1. Ca2CuGa3Al4 in P-4m2, neutral Ga-on-Al antisite (site 1 of 3), 30-atom cell, from the pure elements: DFT-HSE06 (remark: doubtful: it includes the strain energy of another functional's geometry) defect formation energy 0.0 eV
2. 3R-gallium monoselenide, tungsten atom occupying a selenium lattice site (site 1 of 2), 1 in 14: r²SCAN+rVV10 substitution energy 6.5 eV
3. Ti3NbSi2 in Fmm2, no. 42: DFT-r2SCAN mean distance from Nb to its 15 nearest neighbours 2.992 Å
4. V3Cr2Al2 in R-3m, no. 166: DFT-PBEsol (remark: without LO-TO splitting) top optical phonon 377 cm-1